Calculated properties

* BiCoO2S [Pmm2]: GGA-PBEsol maximum site-projected spin moment 1.857 μ_B
* monoclinic HgFeF5 [C2/c]: r2SCAN meta-GGA maximum site-projected spin moment 4.250 μ_B